Computed values

free-standing (101) slab of polar orthorhombic (Pca21) ZrO₂ with 8 cation layers, polar axis c, with 1 × (3 O replaced by 2 N) on each face per 37 Å² cell, faces named by its polarization as cut by r2SCAN+rVV10 (remark: not checked against measurements; the film left that phase as it relaxed, and what it became depends on the search; the k-mesh can miss a band edge) → ionisation energy (polarization's positive face) 5.29 eV, ionisation energy (polarization's negative face) 5.34 eV, electron affinity (polarization's positive face) 1.91 eV, electron affinity (polarization's negative face) 1.96 eV, computed band gap (counting any surface states) 3.4 eV
free-standing θ-Al₂O₃(100) slab (C2/m) with 6 cation layers, 11.8 × 2.9 × 5.6 Å cell setting, 2×1 lateral supercell, uptake of 2 HCl per 33 Å² of each surface by r2SCAN+rVV10 (remark: the same calculation in HSE06 missed its lab check; some molecules are loosely bound and turn easily; sensitive to the arrangement of H; the k-mesh can miss a band edge) → ionisation energy (from the bulk band edge, mean of both faces) 9.01 eV
a free-standing (101) film of 8 cation layers cut from polar orthorhombic (Pca21) Hf0.5Zr0.5O2, polar axis c, Hf and Zr in alternate planes, with 1 × (O replaced by NH) on each face per 37 Å² cell by HSE06 on r2SCAN+rVV10 geometries (remark: this method missed its lab check; sensitive to the arrangement of H; the k-mesh can miss a band edge) → ionisation energy (from the bulk band edge, polarization's positive face) 6.02 eV, ionisation energy (from the bulk band edge, polarization's negative face) 7.71 eV
free-standing (100) slab of polar orthorhombic (Pca21) HfO₂ with 6 cation layers, bare 1×2 slab, polar axis along c by HSE06 on r2SCAN+rVV10 geometries (remark: this method missed its lab check; the k-mesh can miss a band edge) → ionisation energy (from the bulk band edge, mean of both faces) 8.78 eV
isolated AlN(0001) slab of 2 cation planes built from the P6_3mc wurtzite phase, cell: 2×2, cell area: 33 Å², adsorbates per cell: 3 × (F⁻ on positive face + H⁺ on negative face) by one-shot HSE06 on r2SCAN+rVV10 orbitals and geometries (remark: this method missed its lab check; sensitive to the arrangement of H; the k-mesh can miss a band edge) → ionisation energy (from the bulk band edge, polarization's positive face) 9.88 eV, ionisation energy (from the bulk band edge, polarization's negative face) 5.47 eV
a free-standing (01-11) film of 6 cation layers cut from hexagonal (P-3m1) La2O3, indexed on a 3.9 × 3.9 × 6.1 Å cell, at -2% biaxial strain, bare by one-shot HSE06 on r2SCAN+rVV10 orbitals and geometries (remark: this method missed its lab check; the k-mesh can miss a band edge) → ionisation energy (from the bulk band edge, mean of both faces) 6.10 eV
freestanding anatase (I41/amd) TiO₂ (101) slab with 4 cation layers, 2×1 cell, with 1 × (O replaced by 2 F) on each face per 39 Å² cell by r2SCAN+rVV10 (remark: the same calculation in HSE06 missed its lab check; the k-mesh can miss a band edge) → ionisation energy (from the bulk band edge, mean of both faces) 8.78 eV